Calculated properties

clean Si(111)-(2×2) adatom–rest-atom surface, surface Si atom (bonded to 3 Si, and to C of the adsorbate; 1.1 Å below the adsorbate-free surface's top heavy atom; one of 2 alike) beside reacted InMe3 (split into CH3In (on Si) and 2 × CH3 (on Si)), coverage 0.65 per nm² by HSE06 ΔSCF on r²SCAN+rVV10 geometries (remark: its lab check passed, but had no case like this; the real surface's full reconstruction is left out; other products may be lower) => Si 2p3/2 core-level binding energy (CLBE, from the surface's pre-adsorption vacuum level, aligned to one measured peak) 104.16 eV, Si 2p3/2 relative binding energy (substrate line set to zero) 0.06 eV
bare β-Si<sub>3</sub>N<sub>4</sub> (10-10) surface, surface Si atom (bonded to 3 N, and to O of the adsorbate; 0.3 Å above the adsorbate-free surface's top heavy atom; one of 2 alike) beside reacted acetic acid (split into C2H3O2 (on Si) and H (on N)), coverage 0.76 per nm² by HSE06 ΔSCF on r²SCAN+rVV10 geometries (remark: its lab check passed, but had no case like this; other products may be lower) => Si 2p3/2 core-level binding energy (CLBE, from the surface's pre-adsorption vacuum level, aligned to one measured peak) 108.46 eV, Si 2p3/2 relative binding energy (substrate line set to zero) 1.02 eV
buckled-dimer Si<sub>0.5</sub>Ge<sub>0.5</sub>(100)p(2×2) surface without adsorbates, surface Si atom (bonded to 2 Si and Ge, and to Si of the adsorbate; 0.5 Å below the adsorbate-free surface's top heavy atom) beside reacted Si2H6 (split into SiH3 (on Si) and SiH3 (on Ge)), coverage 0.82 per nm² by r²SCAN ΔSCF on r²SCAN+rVV10 geometries (remark: its lab check passed, but had no case like this; one random arrangement of the alloy; other products may be lower) => Si 2p3/2 core-level binding energy (CLBE, from the surface's pre-adsorption vacuum level, aligned to one measured peak) 104.08 eV, Si 2p3/2 relative binding energy (substrate line set to zero) -0.13 eV, initial-state Si 2p3/2 chemical shift referenced to the substrate signal -0.29 eV, screening component of the substrate-referenced silicon 2p3/2 binding-energy shift 0.16 eV